1. HfZrSSe3 in Pm: HSE06@PBE calculated smallest direct gap 1.312 eV
2. Ca3SrO4 (010) surface in C2/m, no. 12, d_slab = 8.6 Å: PBEsol calculated smallest direct gap 1.969 eV
3. MgPbO2 in P4/nmm: HSE06+D3(BJ) calculated smallest direct gap 2.888 eV
4. GeSi3 in Pmm2, In substituting for Si (site 2 of 3), under +1% of biaxial strain in the (100) plane ({110} on the underlying cubic axes), 1 in 24: PBEsol (remark: doubtful) substitution energy 1.1 eV
5. lithium niobite (NbLiO2): HSE06@PBE calculated band gap 2.4 eV
6. PtNi (100) surface in C2/m, no. 12, d_slab = 4.4 Å: PBE mean distance to the nearest neighbour 2.575 Å, distance between the film's outermost nuclei 2.230 Å, shortest distance between two atoms 2.571 Å
7. vacancy-ordered double perovskite Rb2SnCl6 in Fm-3m: r²SCAN shear modulus (Hill average) 7.80 GPa, Young's modulus (Hill average) 19.78 GPa, elastic constant C11 21.64 GPa, elastic constant C12 10.45 GPa, elastic constant C44 9.75 GPa, Poisson's ratio (Hill average) 0.268
8. NbTa2N3 (010) surface in Imm2, no. 44, d_slab = 9.0 Å: PBEsol density of states within about 0.2 eV of the Fermi level 0.515 states/eV per atom
9. GaInN2 (110) surface in I-42d, no. 122, d_slab = 3.4 Å: RPBE ionization energy 5.3 eV
10. Ga3PAs2 (100) surface in Imm2, no. 44, d_slab = 7.9 Å: PBEsol electron affinity 4.1 eV
11. Pd3BiSbSe2 in C2/m: RPBE volume 23 Å³/atom
12. Sb4Se3Te3, S substituting for Se (6-fold site) in a sheet, 1 in 6: revTPSS ionization energy 5.2 eV